DFT results

tetragonal VPtKO4 (P42/mnm, no. 136); r²SCAN+rVV10; theoretical bandgap: 2.37 eV
rhombohedral Pt3Ir5Mo (R-3m, no. 166); r²SCAN; net spin moment: 0.00 μ_B/atom
hexagonal Ir3CoLi5 (P-62m, no. 189); r²SCAN; theoretical bandgap: 0.00 eV
triclinic Ti4Bi4BaO15 (P1, no. 1); HSE; theoretical bandgap: 3.83 eV [measured: Ti4Bi4BaO15 (phase not stated): band gap = 3.3 eV (powder)]
orthorhombic GaRu2Er3Ge2 (Cmcm, no. 63); r²SCAN (remark: 4f levels left out); theoretical bandgap: 0.00 eV
triclinic SnZnCu2SeS3 (P1, no. 1); an optimally tuned hybrid (PBE-based); tuned short-range Hartree–Fock exchange fraction: 26.4 %; position variance ⟨r²⟩ − ⟨r⟩² of the tuning Wannier function: 0.72 Å²
monoclinic GaPt4Ir2Th2 (C2/m, no. 12); r²SCAN; density: 16.89 g/cm³; E_hull (compound itself excluded from the hull): 19 meV atom⁻¹; electronic DOS g(EF): 0.35 per eV per atom
Cr4ZrN5 (R-3m), (10-14) surface; r²SCAN; surface energy: 2.23 J/m^2
monoclinic HgRb2H4 (P21/m, no. 11); r²SCAN; mean atomic volume: 23.2 A^3/atom
tetragonal Ga2ZnBeLi2As4 (P-4m2, no. 115); G0W0 with spin-orbit coupling; theoretical bandgap: 1.54 eV
orthorhombic Ta4BC3 (Cmcm, no. 63); r²SCAN; incompressibility: 324 GPa
tetragonal ordered MgTe0.2Se0.8 (I4/m, no. 87); r²SCAN+rVV10; density: 4.37 g/cm³; E_hull (compound itself excluded from the hull): 30 meV atom⁻¹; crystal binding energy relative to isolated atoms: 3.59 eV per atom
monoclinic Nd8O9Se3 (P21/m, no. 11), (001) face; r²SCAN; surface energy: 0.96 J/m^2
triclinic Nb32MgBa3O56 (P1, no. 1); r²SCAN; density: 6.21 g/cm³; crystal binding energy relative to isolated atoms: 6.80 eV per atom
tetragonal Ru4LaRbAs4 (P4/mmm, no. 123); r²SCAN; surface energy of the most stable facet and termination: 0.36 J/m^2; work function of the most stable termination of the lowest-energy surface: 0.92 eV
orthorhombic PrFrF4 (Pnma, no. 62); r²SCAN+rVV10; mean atomic volume: 17.9 A^3/atom